Calculated properties

Y₃Ag₂Sn₄ [C2/m, monoclinic] by r2SCAN -> resistivity × MFP, worst axis 44.0 ×10⁻¹⁶ Ω m²
MnSn₂F₁₁ [C2, monoclinic] by r²SCAN+U -> number of electrons in occupied 2p states per F atom 5.6, band center ε_2p − E_VBM of occupied F states -2.85 eV
RbCoO2 [I-42d] by HSE06 -> theoretical E_g 2.81 eV
YGa2Al2 [I4/mmm] by r2SCAN -> density of states at the Fermi level 0.41 per eV per atom
BiMo₂S₂ [P2₁/m, monoclinic] by r2SCAN -> Bi-site V_zz 73.0 ×10²¹ V/m², asymmetry parameter η of the Bi EFG tensor 0.24, absolute value of eQV_zz/h at the bismuth nucleus 745 MHz, highest zero-field quadrupole resonance frequency of the Bi nuclei 124 MHz
C₁₈H₁₄Cl₂N₂Pt [C2/c, monoclinic] by r²SCAN+rVV10 -> ΔE_f -0.08 eV atom⁻¹
C₁₁H₁₂Cl₂ [P1̄, triclinic] by r²SCAN+rVV10 -> electron effective mass 5.30 m_e
K₃Ce₂VS₆ [C2/m, monoclinic] by r²SCAN+rVV10 -> theoretical VBM-to-CBM gap of the insulating spin channel 2.54 eV